Computed values

When a random wurtzite Al0.75Sc0.25N alloy is calculated with DFT (r2SCAN), the mean Bader charge on scandium atoms is 1.89 e, the mean Bader charge on aluminum atoms is 2.50 e and the mean Bader charge on nitrogen atoms is -2.34 e.

When the tetragonal polymorph of ZrO₂ (P42/nmc) with 12.5% of its cation sites taken by Sc and 12.5% by Ta (unstressed, disorder represented by a single Zr₂₄Sc₄Ta₄O₆₄ quasirandom cell) is calculated with r2SCAN+rVV10, the mean qB(Sc) is 2.14 e, the mean qB(Zr) is 2.70 e, the mean qB(Ta) is 3.01 e and the mean qB(O) is -1.33 e.

We ran r2SCAN+rVV10 on Pca2₁ ZrO₂ with 6.25% Sc on cation sites, compensated by vacancies on 1.56% of O sites (Zr₃₀Sc₂O₆₃ SQS supercell, one configuration, matched to the polar phase's (001) plane at -3% biaxial strain, own lowest-energy orientation) and found that its mean qB(Sc) is 2.11 e, its mean qB(Zr) is 2.68 e and its mean qB(O) is -1.34 e.

We ran r2SCAN+rVV10 on polar orthorhombic (Pca21) HfO2 with Sc on 6.25% of the cation sites and compensating vacancies on 1.56% of the O sites ((001) film at -1% biaxial strain, one quasi-random Hf30Sc2O63 cell) and found that its mean qB(Sc) is 2.11 e, its mean qB(Hf) is 2.73 e and its mean qB(O) is -1.36 e.